Calculated properties

Compound, Symmetry, System, Method, Remark, Result
amorphous InGaZnO_x (In/Ga/Zn molar ratio 3/1/2), -, "In atom (bonded to 6 O; 3.84 Å from the defect) at an O vacancy holding one H (charge +1; as H on metal; the missing O was bonded to 2 In and 2 Zn; nearest metals Zn at 1.9 Å, In at 2.1 Å, In at 2.9 Å, Zn at 3.1 Å and Ga at 3.1 Å)", r²SCAN, "not checked against measurements; a learned potential made the glass; without the cell's charged background, about 0.2 eV higher per unit of positive charge; with the core hole its sign may differ", initial-state In 1s binding-energy shift (relative to its element's mean in the defect-free film) -0.10 eV; initial-state In 1s binding-energy shift (relative to the same atom without the defect) 0.02 eV
bare Mo(110) versus amorphous SiO2 with 4.1 OH per nm², -, "initial uptake of tricarbonyl(trimethylenemethane)ruthenium after the inhibitor acetic acid (100 Pa; a full layer wherever it stays), precursor at 10 Pa", transition-state theory on rev-vdW-DF2//r2SCAN+rVV10 (no better than guessing on published processes), "this method missed its lab check on sticking probabilities; first steps on ideal surfaces, not a film's selectivity; one patch of a glass that a learned potential made; the limits are for a further step that takes 1 s or no time; the reference surface relaxed to a lower form; the slab has a lower form; this approach missed its lab check on selectivity; uptake on SiO2 may be too high", lower limit of log10 of the uptake rate on Mo(110) over that on SiO2 (150 °C) 13.0; upper limit of log10 of the uptake rate on Mo(110) over that on SiO2 (150 °C) 14.3
Mo(CO)6 on Si(110) whose top Si atoms each carry one H, -, molecularly adsorbed at 0.80 per nm², r2SCAN+rVV10, -, deformation energy of the surface 0.00 eV; deformation energy of the adsorbate 0.00 eV; interaction energy of the deformed adsorbate and surface -0.33 eV; nonlocal dispersion term of the adsorption energy -0.26 eV
polar orthorhombic HfO2 (space group 29) with cation-site Co at 3.12% and compensating O vacancies on 1.56% of the O sublattice, -, "fully relaxed, single Hf31CoO63 SQS", r²SCAN, not checked against measurements, lattice constant a 5.239 Å; lattice constant b 5.027 Å; lattice constant c 5.069 Å
polar orthorhombic (Pca21) Hf0.25Zr0.75O2 with Ge on 3.12% of the cation sites, -, "stress-free, one quasi-random Zr24Hf7GeO64 cell", r2SCAN+rVV10, -, mean Born effective charge of Ge 4.45 e; mean Born effective charge of Zr 5.35 e; mean Born effective charge of Hf 5.27 e; mean Born effective charge of O -2.65 e
gas-phase electron-impact dissociative ionization RuH(CO)4 + e⁻ → CO⁺ + RuH(CO)3 + 2e⁻, -, -, PBE0-D3(BJ)//ωB97X-D3(BJ), not checked against measurements, thermochemical threshold energy at 0 K 15.51 eV
the reaction SiI2OH* → SiIOH* + I* on Si-terminated tetragonal WSi2(112), -, -, r2SCAN+rVV10//rev-vdW-DF2, not checked against measurements, reaction energy (each species adsorbed separately) -0.39 eV
amorphous InGaZnO4 (cooled at 270 K/ps), -, "In atom (bonded to 5 O at 2.05 to 2.20 Å), defect-free, quenched sample 7", r²SCAN, "such values missed their lab check, which had only other elements; a learned potential made the glass; the sign means little, as η is near 1", quadrupole coupling C_Q of ¹¹⁵In 186 MHz; field-gradient asymmetry η 0.95
theta-Al2O3, -, "aluminum vacancy defect (VAl), charge -2, spin 1/2, on the Al site with 4 O at a mean 1.77 Å, about Cs symmetry, nucleus: Al with 4 O at 1.75 to 1.77 Å, 4.31 Å from the atom with the most spin, mean of 2 alike", r2SCAN on HSE06 geometries, the isotropic part lacks core polarization, isotropic ²⁷Al hyperfine coupling a 0.78 MHz; axial ²⁷Al hyperfine coupling b (A∥ = a + 2b) 0.38 MHz
alpha-quartz SiO2, P3_221, "substitutional zirconium on the silicon site neighboring the hydrogen interstitial (Zr_{Si}–H_{i}), charge -1, C1 symmetry, local vibrational mode: the 4th highest of 4, mostly of atoms other than the defect's H, in a phonon gap", r²SCAN, may lie within the host's longitudinal optical band, share of the mode's kinetic energy (on a nearby O) 0.43; share of the mode's kinetic energy (on a Si 1.75 Å from the defect's H) 0.41
"Li+Ga co-substituted rocksalt ZnO (cation-site fractions: 8.33% Li, 8.33% Ga)", -, "fully relaxed, single Zn40Li4Ga4O48 SQS", r2SCAN+rVV10, -, mean Bader charge of Zn 1.33 e; mean Bader charge of Ga 1.97 e; mean Bader charge of Li 0.90 e; mean Bader charge of O -1.35 e
polar orthorhombic (space group No. 29) Hf0.5Zr0.5O2 with Ge on 3.12% of cation sites and uncompensated V_O on 3.12% of the O sublattice, -, "0 GPa, Zr16Hf15GeO62 quasirandom supercell, single configuration, single domain, 1-axis on the long axis, 3-axis on the polarization vector as defined from cubic fluorite", r²SCAN, not checked against measurements, "piezoelectric constant d33 -1.8 pm/V; piezoelectric constant d31 -3.6 pm/V; piezoelectric constant d32 -2.9 pm/V; piezoelectric constant d15 -3.5 pm/V; piezoelectric constant d24 7.8 pm/V; piezoelectric constant d33,f of a clamped film (along c) -3.81 pm/V"